{"compound": "silylated SiO2 (α-cristobalite, (101) face) with 2.4 –OSi(CH₃)₃ and 2.4 residual OH per nm²", "system": "surface Si atom (bonded to O and 2 C, and to Cl of the adsorbate; 1.4 Å below the adsorbate-free surface's top heavy atom) beside reacted BCl3 (split into CH3BCl2 (with CH3 from the slab, with no bond to the surface) and Cl (on Si)), at a coverage of 0.61/nm²", "method": "r²SCAN+rVV10", "remark": "one of several forms of this termination; other products may be lower", "d(Si–O) [Å]": 1.65, "length of the shortest silicon–carbon bond [Å]": 1.84, "longest Si–C bond length [Å]": 1.85, "substrate–adsorbate bond distance d(Si–Cl) [Å]": 2.08}
{"compound": "decomposition of the HI adsorbate to H and I adatoms on silicon-terminated Mo3Si(110)", "method": "RPBE//rev-vdW-DF2", "remark": "not checked against measurements", "reaction energy E_rxn, non-interacting separate adsorbates [eV]": -0.89}
{"compound": "polar orthorhombic ZrO2(111) thin film (space group Pca2_1) with rhodium (111) top and bottom electrodes shorted together", "system": "monodomain ferroelectric 6 cation layers thick, fcc Rh strained to be commensurate with it, sharp interfaces, zero of polarization at cubic fluorite", "method": "TASK on r²SCAN+rVV10 geometries", "remark": "the same calculation in HSE06 missed its lab check", "Φ_n (P pointing away from the interface) [eV]": 2.26, "electron Schottky barrier height with polarization pointing toward the interface [eV]": 2.38, "Φ_p (P pointing away from the interface) [eV]": 2.83, "hole barrier height for polarization directed toward the interface [eV]": 2.70}
{"compound": "a-InGaZnO4", "system": "O atom (bonded to 3 In and 1 Zn at 2.08 to 2.21 Å), quenched, defect-free, sample ID 5", "method": "LAK on r²SCAN geometries", "remark": "such values missed their lab check; a learned potential made the glass", "C_Q(¹⁷O) [MHz]": 3.07}